## amorphous-phase InGaZnO₄, Zn atom (bonded to 4 O; to 5 O without the defect; 2.38 Å from the defect) at an O vacancy (charge 0; the missing O was bonded to 1 In, 1 Ga and 2 Zn; nearest metals In at 1.7 Å, Ga at 1.7 Å, Zn at 2.4 Å, Zn at 2.8 Å and In at 3.6 Å)
HSE06 on r²SCAN geometries results
remark: such values missed their lab check; a learned potential made the glass
C_Q(⁶⁷Zn): 25.3 MHz

## gas-phase reaction Co(dmae)2 → Co(dmae) + dmae, dmae: 2-dimethylaminoethoxo
ωB97M(2)//PBE0-D3(BJ) results
remark: not checked against measurements; far from the other functionals
bond dissociation enthalpy at 298 K: 513.0 kJ mol⁻¹

## α-Al2O3 in R-3c, C on O's site, charge +4, C relaxed off the site, like an interstitial beside a vacancy, no free-carrier scattering, 1e20 defects/cm³
r²SCAN + T-matrix and Boltzmann transport results
remark: this method missed its lab check on dopants that give free carriers; the defect's scattering is probably a little low
in-plane (⊥ c) lattice thermal conductivity at 300 K: 25.3 W m⁻¹ K⁻¹
c-axis lattice thermal conductivity κL at 300 K: 26.3 W m⁻¹ K⁻¹

## Zn and Si co-doped wurtzite AlN (8.33% and 8.33% of cation sites, respectively), (0001) film at +1% biaxial strain, one quasi-random Al40Zn4Si4N48 cell
LDA results
remark: not checked against measurements
κ⊥ (static, perpendicular to c, fixed strain): 8.63
static k value along c at fixed strain: 10.17

## zinc blende GaP in F4̄3m, substitutional germanium impurity at the gallium site (Ge(Ga)), charge +1, no free-carrier scattering, 1e20 defects/cm³
r²SCAN + T-matrix and Boltzmann transport results
remark: this method missed its lab check on dopants that give free carriers; the defect's scattering is probably a little low
average phonon-defect scattering rate at 0.5 THz due to force-constant changes only: 0.00052 ns⁻¹
average phonon-defect scattering rate at 1 THz due to force-constant changes only: 0.0087 ns⁻¹
average phonon-defect scattering rate at 1.5 THz due to force-constant changes only: 0.049 ns⁻¹
average phonon-defect scattering rate at 2 THz due to force-constant changes only: 0.27 ns⁻¹
average phonon-defect scattering rate at 3 THz due to force-constant changes only: 6.9 ns⁻¹

## intermediate of the gas-phase silylation Ir(acac)(cod) + Si2H6 → Ir(SiH3)(cod) + SiH3OC(CH3)(CHC(CH3)(O)), singlet, whose only reacting bonds are the old Ir-O and the new Ir-Si; acac: acetylacetonate, cod: 1,5-cyclooctadiene
ωB97M-V//ωB97X-D3(BJ) results
remark: not checked against measurements
H_rel (298 K, separated reactants as zero): -89.3 kJ mol⁻¹

## amorphous SiO₂ with a surface OH density of 4.1 nm⁻², etch step (*O)Si(OH)3 + HCOOH(g) → *OH + Si(OCHO)(OH)3(g) (HCOOH breaking the last Si-O back bond; once the site has reacted with 2 H2O), at the Si that starts bonded to O at 1.61, O at 1.61, O at 1.63 and O at 1.65 Å, whose 1.63 Å bond breaks, 1.45 nm² cell
transition-state theory on HSE06-D3(BJ)//r²SCAN+rVV10 with a CCSD(T) cluster correction results
remark: r2SCAN+rVV10 missed its lab check on barriers; a higher saddle may lie on the way; one patch of a glass that a learned potential made; one site of one small amorphous model; the products lie above the transition state; the surface is metastable, as it has a lower form
log10 of the reaction rate per free site in s⁻¹ from the gas phase at 1 Torr and 250 °C: -10.1
log10 of the reaction rate per free site in s⁻¹ from the gas phase at 1 Torr and 600 °C: -6.1
log10 of the rate constant in s⁻¹ for reaction from the adsorbed state at 25 °C: -19.7
log10 of the rate constant in s⁻¹ for reaction from the adsorbed state at 250 °C: -6.3
log10 of the rate constant in s⁻¹ for reaction from the adsorbed state at 600 °C: 0.9

## gaseous Zr(SiMe3)Cl3, name: trichloro(trimethylsilyl)zirconium
ωB97M-V//ωB97X-D3(BJ) results
positive-ion energy change on relaxing from the neutral's geometry: -0.63 eV
anion relaxation energy (E_relaxed − E_neutral geometry): -0.48 eV

## monoclinic HfO₂ in P2₁/c, substitutional selenium impurity at the oxygen site (Se(O)), on the O site with 3 Hf neighbours at a mean 2.08 Å, net spin 0 μB at charge 0 and 1 μB at charge -1
HISS results
remark: the host also self-traps holes; such values missed their lab check
spectral width of the emission at T = 0 K (h⁺ capture, initial q = -1): 0.52 eV

## Ni-Al compound NiAl in Pm3̄m, substitutional argon impurity at the aluminum site (Ar(Al))
r²SCAN + defect scattering theory results
remark: not checked against measurements
residual resistivity per atomic percent in the dilute limit: 11.8 μΩ cm per at.%

## zircon-type HfSiO₄, vacancy–hydrogen defect pair (V(O)–Hᵢ), charge +1, Cs symmetry, local vibrational mode: the highest of 2, mainly a stretch of Si-H
r2SCAN results
remark: the H fills the vacancy; rough, as the stretch pulls hard on its neighbours
harmonic frequency: 2044 cm^-1
harmonic frequency with the defect's H replaced by D: 1463 cm^-1

## an isolated pair of neutral O and F atoms, lowest electronic state found, classical scattering by the repulsive part of the potential, by centre-of-mass energy
scalar-relativistic r²SCAN results
remark: not checked against measurements; the basis may hold a barely bound electron too tightly
transport cross section at 100 eV: 1.32 Å²
transport cross section at 300 eV: 0.748 Å²
transport cross section at 1000 eV: 0.324 Å²
transport cross section at 3000 eV: 0.114 Å²

## Cr-doped tetragonal (P42/nmc) ZrO₂ with Cr on 12.5% of cation sites and compensating vacancies on 3.12% of O sites, stress-free, one quasi-random Zr28Cr4O62 cell
HSE06 results
remark: not checked against measurements; the tetragonal cell is distorted, and is tetragonal only on average
mean optical dielectric constant: 4.73

## NbN(001)/Pca2_1-Hf₀.₅Zr₀.₅O₂(001)/NbN(001) capacitor under short-circuit boundary conditions, 8 cation planes thick, ordered alloy, rock-salt NbN strained to fit the film, abrupt single-domain model, polarization counted from cubic fluorite
TASK on r²SCAN+rVV10 geometries results
remark: not checked against measurements; the electrode is strained by up to 6.6%; the film became distorted at an interface
E⊥ in the film (normal to the film plane, negative if opposing P): -4.9 MV/cm

## a parallel bilayer of MoS2 sliding from AbA BcB to AbA CaC stacking, at -4% biaxial strain, sites lettered from the bottom, anions in capitals
optB86b-vdW results
remark: not checked against measurements
a (constrained to the lattice constant of an identically strained monolayer): 3.035 Å
change in the electrostatic potential jump, upper minus lower vacuum: 89.6 mV
switchable vertical polarization in 2D (half the absolute difference in areal dipole density between the two states): 0.397 pC/m
2D stiffness coefficient C11 of a single layer: 185.7 N/m
2D stiffness coefficient C12 of a single layer: 40.3 N/m

## C2/m β-Ga₂O₃ as a free-standing (100) film of 6 cation layers, indexed on a 12.2 × 3.0 × 5.8 Å cell, 2×1 cell, with 1 NH3 taken up on each face per 35 Å² cell
one-shot HSE06 on r²SCAN+rVV10 orbitals and geometries results
remark: not checked against measurements; sensitive to the arrangement of H; the k-mesh can miss a band edge
average ionization potential of the two surfaces: 5.54 eV
E_vac − E_CBM averaged over both faces: 1.48 eV
computed VBM–CBM gap (counting any surface states): 4.07 eV

## gas-phase reaction Al(N(CH3)2)2I → Al(N(CH3)2)I + N(CH3)2
r²SCAN-D4//PBE0-D3(BJ) results
remark: not checked against measurements
molar enthalpy of reaction at 298 K: 339.2 kJ mol⁻¹

## layered hexagonal GaN doped with 8.33 cat% Lu, held flat, clamped to the wurtzite phase's (0001) plane at -1% biaxial strain, one quasi-random Ga44Lu4N48 cell
r2SCAN results
remark: the same calculation in HSE06 missed its lab check
computed VBM–CBM gap (counting any defect levels): 2.37 eV

## gaseous tetrakis(tert-butoxo)tin (Sn(OtBu)4), O atom (bonded to C and Sn; one of 4 alike), isolated molecule
HSE06 ΔSCF on r²SCAN+rVV10 geometries results
O 1s binding energy (referenced to the vacuum level, calibrated to one measured line): 536.45 eV
O 1s BE shift from O with 2 bonded H neighbors in H₂O vapor: -3.45 eV

## aqueous oxidation of the Si-Si bond of SiH-Si under the dimer of a nine-atom cage cut from Si(100) and capped with H (a cluster model of silicon) by H2O2, 3 further explicit waters, etchant at 1 mol/L, multistep oxidation
r²SCAN-D4/SMD//B3LYP-D4 results
remark: this method missed its lab check; the change with temperature is unreliable
log10 of the pseudo-first-order Eyring rate constant per bond in s⁻¹ at 80 °C and 1 mol/L etchant: -0.3

## wurtzite ZnO in P6₃mc, substitutional phosphorus impurity at the oxygen site (P(O)), charge 0, spin 1/2, about C1 symmetry, nucleus: O with 4 Zn at 1.96 to 1.98 Å, 3.3 Å from the atom with the most spin
r²SCAN on HSE06 geometries results
¹⁷O quadrupole coupling constant: -0.74 MHz
integrated spin magnetization in the atom's Voronoi volume: 0.031 electrons

## adsorbate-free Rh(111), surface Rh atom (bonded to H and 9 Rh, and to Si of the adsorbate; 0.1 Å above the adsorbate-free surface's top heavy atom; one of 2 alike) beside reacted SiH2Cl2 (split into Cl2Si (on Rh) and 2 × H (on Rh)), coverage 1.01 per nm²
PBEsol ΔSCF on r²SCAN+rVV10 geometries results
remark: its lab check passed, but had no case like this; other products may be lower
Rh 3d5/2 core-level binding energy (CLBE, Fermi-level reference, aligned to one measured peak): 307.05 eV
Rh 3d5/2 core-level shift with respect to the substrate line: -0.17 eV

## isolated neutral Kr–Zr atom pair, lowest electronic state found, spin-unrestricted
scalar-relativistic r²SCAN results
mean-square total spin ⟨S²⟩ at a distance of 1.3 Å: 1.01
mean-square total spin ⟨S²⟩ at a distance of 1.4 Å: 1.01
mean-square total spin ⟨S²⟩ at a distance of 1.5 Å: 1.01
mean-square total spin ⟨S²⟩ at a distance of 1.6 Å: 1.01
mean-square total spin ⟨S²⟩ at a distance of 1.8 Å: 2.41
mean-square total spin ⟨S²⟩ at a distance of 2 Å: 2.45

## gaseous Ru(allyl)Br(CO), name: (allyl)bromo(carbonyl)ruthenium
PBE0-D3(BJ)//ωB97X-D3(BJ) results
remark: not checked against measurements
vertical ionization energy: 8.38 eV
adiabatic IE: 8.12 eV
electron affinity (vertical): 0.81 eV
EA (adiabatic): 1.75 eV
vertical detachment energy of the anion: 2.84 eV